First-principles data

At the optB88-vdW on rev-vdW-DF2 geometries level, an ordered monolayer of the alkyne C6H10 (R-C≡CH → RCC* + ½ H2, R = butyl) on (111) face of bare silver (3.97 × 10¹⁴ molecules/cm², 2 per cell) (remark: this kind of calculation missed its lab check; such changes were mostly too negative; noisy by about 0.05 eV) shows a coating-induced work function change of -1.46 eV. At the rev-vdW-DF2 level, an ordered monolayer of the carboxylic acid C7H6O2 (R-COOH → RCOO* + ½ H2, R = phenyl) on (111) face of bare rhodium (3.22 × 10¹⁴ molecules/cm², 1 per cell) (remark: this kind of calculation missed its lab check; such changes were mostly too negative) shows a coating-induced work function change of -1.58 eV. According to r2SCAN+rVV10 on rev-vdW-DF2 geometries, an ordered monolayer of the amine C4H11N (R-NH2 → RNH2*, R = butyl) on bare TiN(100) surface (4.48 × 10¹⁴ molecules/cm², 2 per cell) (remark: this kind of calculation missed its lab check; such changes were mostly too negative) has a coating-induced work function change of -1.80 eV. At the BEEF-vdW on rev-vdW-DF2 geometries level, an ordered monolayer of the amine C12H27N (R-NH2 → RNH2*, R = dodecyl) on bare GaN(10-10) (2.43 molecules per nm², 2 per cell) (remark: this kind of calculation missed its lab check; such changes were mostly too negative; protons moved, so the layer isn't quite the equation's product) shows a ΔΦ (vacuum level shift, no band bending) of -0.79 eV. At the r2SCAN+rVV10 on rev-vdW-DF2 geometries level, an ordered monolayer of the alcohol C4H10O (R-OH → RO* + ½ H2, R = butyl) on (110) face of bare molybdenum (4.09 × 10¹⁴ molecules/cm², 2 per cell) (remark: this kind of calculation missed its lab check; such changes were mostly too negative) shows a coating-induced work function change of -2.05 eV. At the optB88-vdW on rev-vdW-DF2 geometries level, an ordered monolayer of the phosphonic acid C11H26NO3P (R-PO(OH)2 → RPO3H* + ½ H2, R = 11-aminoundecyl) on (111) face of bare iridium (4.49 × 10¹⁴ molecules/cm², 2 per cell) (remark: this kind of calculation missed its lab check; such changes were mostly too negative; noisy by about 0.05 eV) shows a coating-induced work function change of -2.51 eV. At the optB88-vdW on rev-vdW-DF2 geometries level, an ordered monolayer of the alcohol C4H10O (R-OH → RO* + ½ H2, R = butyl) on (111) face of bare aluminum (4.15 × 10¹⁴ molecules/cm², 2 per cell) (remark: this kind of calculation missed its lab check; such changes were mostly too negative; noisy by about 0.05 eV; a thicker slab binds a little more weakly) shows a coating-induced work function change of -1.81 eV. According to BEEF-vdW on rev-vdW-DF2 geometries, an ordered monolayer of the thiol C11H24S (R-SH → RS* + H*, R = undecyl, H* on a surface anion) on bare AlN(10-10) (2.59 molecules per nm², 2 per cell) (remark: this kind of calculation missed its lab check; such changes were mostly too negative) has a ΔΦ (vacuum level shift, no band bending) of -0.76 eV.